Simulation summary

Within MS1, a RbNaPb2As2(11-20) slab (space group P3m1) (t_film = 4.3 Å) is found to have a theoretical band gap of 0.85 eV.
Within r²SCAN+SOC, Ta3TiMo2Pt2 (space group I4mm) is found to have a theoretical band gap of 0.00 eV.
Within DFT-PBEsol, a (100) film of W2RuNi (about 8 Å thick ({110} on the underlying tetragonal axes)) is found to have a theoretical band gap of 0.00 eV.
Within HSE12s, Fe4Pt2Pd3 (space group C2/m) is found to have a theoretical band gap of 0.00 eV.
Within DFT-PBEsol, a HfZrSn(100) slab (space group Pnma) (t_film = 11.7 Å) is found to have a theoretical band gap of 0.00 eV.
a SrMg3SnN4(010) slab (space group Cm) (t_film = 5.2 Å) was studied in DFT-HSE06, where its theoretical band gap equals 0.46 eV.
a Ni8Sb(101) slab (space group I4/mmm) (t_film = 12.9 Å) was studied in DFT-HSE06, where its theoretical band gap equals 0.00 eV.
a Sn3AsTe2(001) slab (space group C2/m) (t_film = 19.7 Å) was studied in DFT (LDA), where its theoretical band gap equals 0.00 eV.